DFT results

LDA predicts that WS3 (tungsten(VI) sulfide) (P6/mmm, #191) (remark: doubtful) has an energy relative to the P4/nmm phase of -18.74 meV per atom.